* B4 P3 Sb1 (P-43m, cubic): DFT-LDA energy of mixing from BSb and BP in the F-43m structure 110.9 meV/atom